Calculated properties

| Formula | Symmetry | Case | measured | Functional | Remark | Result |
|---|---|---|---|---|---|---|
| orthorhombic As8 Au5 Pt3 Sr8 | Amm2 | - | - | optB88-vdW | doubtful | DOS within ~0.4 eV of E_F 0.238 states/eV per atom |
| tetragonal La1 Sb2 Te2 Y1 | P4mm | neutral interstitial Te (Te_i), supercell of 24 atoms | - | DFT-PBE | doubtful | DOS within ~0.4 eV of E_F 0.269 states/eV per atom |
| trigonal C1 Hf3 N5 Zr3 | P31m | - | - | DFT-PBEsol | - | ΔH_f -1.75 eV/atom |
| cubic Hf1 O6 Si1 Sr2 | Fm-3m | (110) surface, 10.9 Å thick film | - | DFT-r2SCAN | - | ionization potential 5.30 eV |
| tetragonal Al1 B1 P2 | P-4m2 | - | - | MACE-MPA-0 (machine-learned potential) | - | mean atomic volume 15.8 Å^3/atom |
| Au2O3 | Fdd2 | (010) surface, 12.8 Å film | - | DFT-PBEsol | - | ionization potential 6.54 eV |
| HfTiO4 | Pmn21 | (100) surface, 7.8 Å film | - | HSEsol | - | calculated direct band gap 5.496 eV |
| trigonal S2 Ti1 | P-3m1 | two-dimensional (2D) nanosheet, 5L | - | DFT-r2SCAN | - | DOS within ~0.2 eV of E_F 0.085 states/eV per atom |
| Br1 Cl3 In4 | - | two-dimensional (2D) nanosheet | - | PET-OMat-S (machine-learned potential) | doubtful: the cell and its end members may not have kept one structure | enthalpy of mixing from the two-dimensional end members InCl and InBr of the same structure type 4.607 meV per atom |
| trigonal C6 Si5 Sn1 | P3m1 | substitutional B on the C site (B_C) (site 6 of 6), site fraction 1/24 | - | SevenNet-0 (machine-learned potential) | - | substitution energy 0.34 eV |
| CdPbSTe | R3m | (11-20) surface, 6.3 Å film | - | MACE-MPA-0 (machine-learned potential) | - | surface energy per unit area 0.16 J/m2 |
| hexagonal N5 Nb4 Ta1 | P-6m2 | neutral missing N atom (v_N) (site 3 of 3), supercell of 40 atoms | - | DFT-PBE | - | average outward movement of the atoms coordinating the defect site 0.016 Å; maximum host-atom displacement 0.021 Å |
| CdH2O2 | - | sheet | - | DFT-r2SCAN | - | electron affinity 1.78 eV |
| orthorhombic Fe1 Ni2 Zn1 | Pmmm | (110) surface, 4.1 Å thick film | - | DFT-PBEsol | - | calculated bandgap 0.00 eV |
| beta-TaNO | - | neutral missing O atom (v_O), 24-atom supercell, elemental reference states | - | SevenNet-l3i5 (machine-learned potential) | - | defect formation energy 5.59 eV |
| cubic Co | Fm-3m | - | saturation moment per atom = 1.8 μB (fcc) | PW91 | - | magnetic moment per atom 1.63 μB/atom |
| monoclinic Fe3 Mn2 | C2/m | (001) surface, 8.8 Å thick film | - | MACE-MPA-0 (machine-learned potential) | - | surface energy per unit area 2.67 J/m2 |
| tetragonal Pd1 Pt1 Si1 | I-4m2 | (100) surface, 8.2 Å thick film | - | PW91 | doubtful: it includes the strain energy of another functional's geometry | surface energy per unit area 1.31 J/m2 |
| tetragonal Ag4 Na4 S1 Se1 Te2 | I4mm | neutral missing Na atom (v_Na) (next to 4 Ag, 1 Se and 4 Te), 24-atom supercell, elemental reference states | - | AM05 | doubtful: it includes the strain energy of another functional's geometry | defect formation energy 1.91 eV |
| cubic Cu3 Ru1 | Pm-3m | - | - | PET-OMat-S (machine-learned potential) | - | Hill shear modulus 55.85 GPa; Young's modulus (Voigt–Reuss–Hill average) 149.7 GPa; ω_max(Γ) of the simulation cell 229.3 1/cm; mixing energy relative to Cu and Ru in the Fm-3m structure 260.6 meV per atom; Poisson's ratio (Hill) 0.340 |
| In6 S1 Te5 | - | two-dimensional (2D) nanosheet | - | DFT (LDA) | doubtful | electron affinity 4.29 eV |
| trigonal Ga2 In2 Se3 Te1 | P3m1 | substitutional Ge on the Ga site (Ge_Ga) (site 1 of 2), -3% biaxial strain in the (0001) plane (indexed on the ordered cell), 12.5% Ge doping | - | PBE+D3(BJ) | doubtful: the moment doesn't fit the electron count, so bands are partly filled on this k-mesh | total spin magnetic moment of the cell 0.764 μ_B; maximum spin magnetic moment on a single atom 0.065 μ_B |
| Bi4SSe5 | C2/m | sheet, 1 layer | - | PBE+D3(BJ) | - | ΔH_f -0.34 eV/atom |
| triclinic Se3 Te1 W2 | P-1 | neutral missing Se atom (v_Se) (site 3 of 3), 24-atom supercell, elemental reference states | - | DFT (LDA) | doubtful: it includes the strain energy of another functional's geometry | defect formation energy 3.70 eV |